Computed values

Ca1 Mg6 O8 Zn1 (space group P4/mmm, No. 123); r²SCAN; theoretical widest band gap in the vicinity of the Fermi level: 3.471 eV; theoretical ε(lowest unoccupied) − ε(highest occupied): 3.471 eV
MgSn4ZnO6, neutral Mg-on-Sn antisite (site 3 of 4) in a sheet, 36-atom cell; r2SCAN+D3(BJ); theoretical widest band gap in the vicinity of the Fermi level: 2.732 eV; theoretical ε(lowest unoccupied) − ε(highest occupied): 2.732 eV